[dielectric-dependent r²SCAN hybrid on r²SCAN geometries] cubic elemental silicon (Si) in Fd-3m, Si-site Ni impurity at the 30-degree Shockley partial dislocation, Burgers vector 1/6⟨112⟩, line along ⟨110⟩, glide plane (111), core structure: glide set, with its core atoms paired along the line, one defect per 15.4 Å of line (remark: the same calculation in r2SCAN missed its lab check): defect–dislocation binding energy at midgap EF, q = 0 at the core and q = -1 in the bulk, positive for attraction = 1.04 eV
[HSE06 on r²SCAN geometries] cubic carborundum (SiC) in F-43m, interstitial H at the Si-core 90° Lomer dislocation, Burgers vector 1/2⟨110⟩, line along ⟨110⟩, glide plane (001), core structure: 5/7 ring, one defect per 12.3 Å of line (remark: the same calculation in r2SCAN missed its lab check in Si; the crystal between the cell's cores is strongly sheared): segregation energy to the dislocation for charge state +1, sign chosen so that positive means attraction = 2.21 eV